Calculations on the reaction Mo(NtBu)2(NMe2)2 → Mo(NtBu)2(NMe2)* + NMe2* (Mo(NtBu)2(NMe2)2 = bis(tert-butylimido)bis(dimethylamido)molybdenum) at a full inhibitor layer of acetylacetone (enol) (bound by Hacac → C5H7O2* + ½ H2; 3.4 per nm²), less one molecule per cell, on pristine TiN(100) (1.78 nm² supercell, gas pressure 10 Pa) with transition-state theory on optB88-vdW//r²SCAN+rVV10 (remark: not checked against measurements; a product has no bond to the surface, and might desorb; an unconfirmed saddle; with estimated vibrations) yield a log10 of the back-reaction rate constant in s⁻¹ at 250 °C of -4.6.
Calculations on the reaction C6H13S* → C6H13* + S* at a full inhibitor layer of hexanethiol (bound by HexSH → C6H13S* + ½ H2; 5.7 per nm²) on clean ruthenium (0001) surface (surface cell area 1.57 nm²) with transition-state theory on optB88-vdW//r²SCAN+rVV10 (remark: r2SCAN+rVV10 missed its lab check on layers' densities and losses; the products may lie far above their lowest places) yield a log10 of the back-reaction rate constant in s⁻¹ at 250 °C of 10.0.
Calculations on the reaction MoO2Cl2 → MoO2Cl* + Cl* at a full inhibitor layer of ethanol (bound by EtOH → C2H5O* + ½ H2; 5.9 per nm²) on clean molybdenum (110) surface (1.54 nm² supercell, gas pressure 10 Pa) with transition-state theory on rev-vdW-DF2//r²SCAN+rVV10 (remark: not checked against measurements; from a constrained structure, not a true saddle; the inhibitors move aside, over an unknown barrier; the top may be a constrained point on the way into the layer; with estimated vibrations) yield a log10 of the back-reaction rate constant in s⁻¹ at 400 °C of -2.1 and a log10 of the reaction probability per impingement at T = 400 °C of -1.7.
With transition-state theory on optB88-vdW//r²SCAN+rVV10, we obtain for the reaction N-H* + MoO2Br2 → N-MoO2Br* + HBr at a full inhibitor layer of acetylacetone (enol) (bound by Hacac + NH2* → C5H7O2* + NH3; 3.4 per nm²) on NH$_2$/NH-terminated amorphous Si$_3$N$_4$ (4.3 NH$_2$/nm², 4.3 NH/nm²) (1.16 nm² supercell, gas pressure 10 Pa) (remark: not checked against measurements; a higher saddle may lie on the way; an unconfirmed saddle; its edge-sharing tetrahedra may be unusually reactive; one patch of a glass that a learned potential made; other bonds change too; the slab has a lower form; with estimated vibrations) a log10 of the back-reaction rate constant in s⁻¹ at 400 °C of 4.7.
With transition-state theory on optB88-vdW//r²SCAN+rVV10, we obtain for the reaction [C4H4N]* + HfCl4 → Cl* + [C4H4N]HfCl3 at a full inhibitor layer of pyrrole (bound by pyrrole + OH* → C4H4N* + H2O; 3.3 per nm²) on OH-terminated amorphous HfO$_2$ (6.7 OH nm⁻²) (1.19 nm² supercell, gas pressure 10 Pa) (remark: not checked against measurements; from a constrained structure, not a true saddle; in the adsorbed product the ligand only bridges to the surface; one patch of a glass that a learned potential made; other bonds change too; the products lie above the transition state; with estimated vibrations) a log10 of the back-reaction rate constant in s⁻¹ at 250 °C of 8.6.
Calculations on the reaction O-H* + HfCp(NMe2)3 → O-Hf(C5H5)(NMe2)2* + HNMe2 (HfCp(NMe2)3 = (cyclopentadienyl)tris(dimethylamido)hafnium) at a full inhibitor layer of bis(dimethylamino)dimethylsilane (bound by SiMe2(NMe2)2 + H* → SiC4H12N* + C2H7N; 2.1 per nm²) on OH-terminated amorphous SiO$_2$ (4.1 OH nm⁻²) (1.45 nm² supercell, gas pressure 10 Pa) with transition-state theory on r²SCAN+rVV10 (remark: not checked against measurements; an unconfirmed saddle; includes a rearrangement of the surface; one patch of a glass that a learned potential made; the slab has a lower form; with estimated vibrations) yield a log10 of the back-reaction rate constant in s⁻¹ at 250 °C of 4.9.
With transition-state theory on rev-vdW-DF2//r²SCAN+rVV10, we obtain for the reaction O-H* + Mo(PhEt)2 → O-Mo(PhEt)(PhEt·H)* (Mo(PhEt)2 = bis(ethylbenzene)molybdenum) at a full inhibitor layer of bis(dimethylamino)dimethylsilane (bound by SiMe2(NMe2)2 + H* → SiC4H12N* + C2H7N; 1.8 per nm²), less one molecule per cell, on OH-terminated amorphous Al$_2$O$_3$ (7.2 OH nm⁻²) (1.11 nm² supercell, gas pressure 10 Pa) (remark: not checked against measurements; an unconfirmed saddle; one patch of a glass that a learned potential made; the slab has a lower form; with estimated vibrations) a log10 of the back-reaction rate constant in s⁻¹ at 250 °C of 9.8.
Calculations on the reaction SiMe2Cl2 → SiC2H6* + Cl* + Cl* (in which further bonds part too; SiMe2Cl2 = dichlorodimethylsilane) on bare W(110) (1.13 nm² cell, gas at 10 Pa) with transition-state theory on optB88-vdW//r²SCAN+rVV10 (remark: r2SCAN+rVV10 missed its lab check on sticking probabilities; other bonds change too) yield a log10 of the back-reaction rate constant in s⁻¹ at 250 °C of -12.1.
Calculations on the reaction [C5H7O2]* + HfCl4 → Cl* + [C5H7O2]HfCl3* at a full inhibitor layer of acetylacetone (enol) (bound by Hacac + OH* → C5H7O2* + H2O; 2.8 per nm²) on w-CoO(0001) with a bridging OH density of 5.7 × 10¹⁴ cm⁻² (Co native oxide model) (1.40 nm² supercell, gas pressure 10 Pa) with transition-state theory on rev-vdW-DF2//r²SCAN+rVV10 (remark: not checked against measurements; from a constrained structure, not a true saddle; other bonds change too; this method nearly closes the oxide's gap; with estimated vibrations) yield a log10 of the back-reaction rate constant in s⁻¹ at 250 °C of 1.3.
Calculations on the reaction Hf(NEtMe)4 → C12H31HfN4* + H* (by C-H scission; Hf(NEtMe)4 = tetrakis(ethylmethylamido)hafnium) at a full inhibitor layer of acetic acid (bound by AcOH → C2H3O2* + ½ H2; 6.7 per nm²) on bare Cu(111) (1.48 nm² cell, gas at 10 Pa) with transition-state theory on rev-vdW-DF2//r²SCAN+rVV10 (remark: not checked against measurements; a product has no bond to the surface, and might desorb; the inhibitors move aside, over an unknown barrier; with estimated vibrations) yield a log10 of the back-reaction rate constant in s⁻¹ at 250 °C of 4.4.
Calculations on the reaction [C6H6N]* + MoO2Cl2 → Cl* + [C6H6N]MoO2Cl at a full inhibitor layer of aniline (bound by aniline + OH* → C6H6N* + H2O; 4.3 per nm²), less one molecule per cell, on OH-terminated amorphous InGaZnO$_4$ (6.9 OH nm⁻²) (1.16 nm² supercell, gas pressure 10 Pa) with transition-state theory on optB88-vdW//r²SCAN+rVV10 (remark: not checked against measurements; an unconfirmed saddle; in the adsorbed product the ligand only bridges to the surface; one patch of a glass that a learned potential made; the slab has a lower form; with estimated vibrations) yield a log10 of the back-reaction rate constant in s⁻¹ at 400 °C of 10.8.
With transition-state theory on optB88-vdW//r²SCAN+rVV10, we obtain for the reaction O-H* + Mo(PhEt)2 → O-Mo(PhEt)(PhEt·H)* (Mo(PhEt)2 = bis(ethylbenzene)molybdenum) on OH-terminated amorphous Ta$_2$O$_5$ (4.7 OH nm⁻²) (1.27 nm² supercell, gas pressure 10 Pa) (remark: r2SCAN+rVV10 missed its lab check on sticking probabilities; a lower path may exist; crowded by its periodic images; one patch of a glass that a learned potential made; the path runs on past a lower product; the slab has a lower form) a log10 of the back-reaction rate constant in s⁻¹ at 250 °C of 6.8.